First-principles data

crystal; symmetry; functional; remark; enthalpy of mixing ΔH_mix from the Fm-3m end members ZrAu2Al and ZrPd2Al [meV atom⁻¹]
ZrPdAuAl; Imm2; DFT (PBEsol); doubtful: the cell and its end members may not have kept one structure; -3.723
Zr3PdAu5Al3; Imm2; HSE03; doubtful: the cell and its end members may not have kept one structure; -14.94